- VSe2 in R3m, at a pressure of 4 GPa: HSE06+D3(BJ) magnetic moment per atom 0.33 μ_B/atom
- MnAg3S4 in I-42m: r2SCAN meta-GGA magnetic moment per atom 0.25 μ_B/atom
- FeCuC5N6O in I4mm, +2.4% biaxial strain in the (001) plane, other dimensions held: DSH magnetic moment per atom 0.07 μ_B/atom
- Sr2ZrMnO6 in Fm-3m: MS-B86bl (remark: not the ground state) magnetic moment per atom 0.30 μ_B/atom
- HfFeIrZn in F-43m, fixed TiFeIrZn cell: r2SCAN meta-GGA (remark: doubtful: the run may have ended in a false, metastable or unconverged electronic or spin state) magnetic moment per atom 0.24 μ_B/atom
- Cu3Au-type PtNi3, (001)-plane biaxial strain: +1%: DFT-LDA magnetic moment per atom 0.58 μ_B/atom; vs experimental value: unstrained PtNi3 (Cu3Au type (L1_2), ordered, Pm-3m): saturation moment per atom = 0.38 μB (annealed, ordered; extrapolated to 0 K)
- Na2TiCrSe4 in P2/m: r2SCAN+rVV10 magnetic moment per atom 0.50 μ_B/atom
- Fe2NiPd in Cmmm: BLYP magnetic moment per atom 1.63 μ_B/atom